* Mo [Im-3m, no. 229], N atoms randomly occupying interstitial sites, 3.0 defects per 100 lattice sites: r2SCAN on PBEsol geometries approximate relative contribution of molybdenum to the PDOS at E_F 100 %, approximate relative contribution of nitrogen to the PDOS at E_F 0.0 %
* AlRh [Pm-3m, no. 221], chemical (antisite) disorder, degree of long-range order η = 0.75, 1 for perfect order, 0 for a random alloy: r2SCAN on PBEsol geometries approximate relative contribution of rhodium to the PDOS at E_F 96 %, approximate relative contribution of aluminum to the PDOS at E_F 4 %
* TiN [Fm-3m, no. 225], random substitution of nitrogen by hydrogen, concentration 12% on the nitrogen sublattice, 5.8 per 100 sites overall: r2SCAN on PBEsol geometries approximate relative contribution of titanium to the PDOS at E_F 91 %, approximate relative contribution of nitrogen to the PDOS at E_F 9 %, approximate relative contribution of hydrogen to the PDOS at E_F 0.0 %
* Hf2Si [I4/mcm, no. 140], random substitution of silicon by hafnium, concentration 19% on the silicon sublattice, 6.2 per 100 sites overall: r2SCAN on PBEsol geometries approximate relative contribution of hafnium to the PDOS at E_F 98 %, approximate relative contribution of silicon to the PDOS at E_F 2 %
* Ni2Si [Pnma, no. 62], Si lattice sites left vacant at random, concentration 9% on the silicon sublattice, 3.1 per 100 sites overall: r2SCAN on PBEsol geometries approximate relative contribution of silicon to the PDOS at E_F 6 %, approximate relative contribution of nickel to the PDOS at E_F 94 %
* ScAl3 [Pm-3m, no. 221], C atoms randomly occupying interstitial sites, 12.0 defects per 100 lattice sites: r2SCAN on PBEsol geometries approximate relative contribution of scandium to the PDOS at E_F 57 %, approximate relative contribution of aluminum to the PDOS at E_F 34 %, approximate relative contribution of carbon to the PDOS at E_F 9 %
* Co [P63/mmc, no. 194], C atoms randomly occupying interstitial sites, 12.0 per 100 host sites, ferromagnetic initial configuration: PBEsol approximate relative contribution of cobalt to the PDOS at E_F 99 %, approximate relative contribution of carbon to the PDOS at E_F 1 %
* amorphous phase of Mo54Si36O10, liquid-quenched: r2SCAN on PBEsol geometries (remark: a learned potential made the glass) approximate fraction of the projected DOS at the Fermi energy on Mo atoms 94 %, approximate fraction of the projected DOS at the Fermi energy on Si atoms 4 %, approximate fraction of the projected DOS at the Fermi energy on O atoms 2 %
* Cu [Fm-3m], randomly placed P atoms on Cu sites, 5.8 per 100 lattice sites: r2SCAN on PBEsol geometries approximate relative contribution of copper to the PDOS at E_F 95 %, approximate relative contribution of phosphorus to the PDOS at E_F 5 %
* AlRu [Pm-3m, no. 221], random substitution of aluminum by ruthenium, concentration 24% on the aluminum sublattice, 11.8 per 100 sites overall: r2SCAN on PBEsol geometries (remark: run without spin, though such a defect may be magnetic) approximate relative contribution of ruthenium to the PDOS at E_F 99 %, approximate relative contribution of aluminum to the PDOS at E_F 1 %
* Rh [Fm-3m, no. 225], random substitution of rhodium by phosphorus, 2.9 defects per 100 lattice sites: r2SCAN on PBEsol geometries approximate relative contribution of rhodium to the PDOS at E_F 100 %, approximate relative contribution of phosphorus to the PDOS at E_F 0.0 %
* W5Si3 [I4/mcm, no. 140], W lattice sites left vacant at random, concentration 10% on the tungsten sublattice, 6.2 per 100 sites overall: r2SCAN on PBEsol geometries approximate relative contribution of silicon to the PDOS at E_F 4 %, approximate relative contribution of tungsten to the PDOS at E_F 96 %